First-principles data

- theta-aluminum oxide, substitutional Mg impurity at the Al site, charge 0, spin 1/2, on the Al site with 6 O at a mean 1.93 Å, about C1 symmetry, nucleus: Al with 6 O at 1.87 to 1.96 Å, 1.96 Å from the atom with the most spin: HSE06 (remark: HSE06, which gave the structure, may spread the hole too far) e²qQ/h of ²⁷Al 4.62 MHz, quadrupolar asymmetry parameter η_Q 0.31, net unpaired spin inside the atomic Voronoi polyhedron -0.006 electrons, l = 0 projected spin population in the atom's PAW sphere -0.002 electrons, p-projected spin magnetization within the atom's PAW sphere -0.004 electrons, atomic d spin population ρ_d (PAW sphere) -0.002 electrons
- wurtzite AlN in P63mc, Ga on Al's site next to Zn on Al's site, charge 0, spin 1/2, about Cs symmetry, nucleus: Al with 4 N at 1.87 to 1.90 Å, 1.9 Å from the atom with the most spin: HSE06 e²qQ/h of ²⁷Al 4.65 MHz, quadrupolar asymmetry parameter η_Q 0.46, net unpaired spin inside the atomic Voronoi polyhedron -0.004 electrons, l = 0 projected spin population in the atom's PAW sphere -0.003 electrons, p-projected spin magnetization within the atom's PAW sphere -0.004 electrons, atomic d spin population ρ_d (PAW sphere) 0.003 electrons
- β-gallium(III) oxide in C2/m, pair made of a substitutional Al impurity at the Ga site and a substitutional Li impurity at the Ga site, charge +1, spin 3/2, on the Ga site with 4 O at a mean 1.84 Å and the Ga site with 6 O at a mean 2.00 Å, about C1 symmetry, nucleus: Al with 6 O at 1.87 to 2.02 Å, part of the defect, 1.94 Å from the atom with the most spin: DD-PBE0 on HSE06 geometries (remark: the ground state is unsure; the sign means little, as η is near 1) e²qQ/h of ²⁷Al 3.25 MHz